When adsorbed CNH on Rh(111) is calculated with optB88-vdW//rev-vdW-DF2 (remark: the same calculation in rev-vdW-DF2 missed its lab check), the formation energy relative to CH4(g), NH3(g) and H2(g) is 1.48 eV.
We ran HSE06 on an O vacancy near the interface of SiO2 on 4H-SiC(11-20) (4.7 Å into the amorphous SiO2 from interface 2, at a site bonded to 2 Si, Fermi level at the VBM of 4H-SiC, against O2 molecules) (remark: one site in one model; not checked against measurements) and found that its defect formation energy in charge state +1 is 5.23 eV and its defect formation energy in charge state 0 is 5.29 eV.
We ran r2SCAN+rVV10//rev-vdW-DF2 on adsorbed cyclo-C(CHCH)CCCHCHCH on the (321) surface of molybdenum (remark: the same calculation in rev-vdW-DF2 missed its lab check) and found that its formation energy ΔEf with respect to gaseous CH4 and H2 is 6.80 eV.
We ran r2SCAN+rVV10//rev-vdW-DF2 on CHCHCHCCH* on Si-terminated CoSi2(111) (remark: the same calculation in rev-vdW-DF2 missed its lab check) and found that its formation energy ΔEf with respect to gaseous CH4 and H2 is 5.93 eV.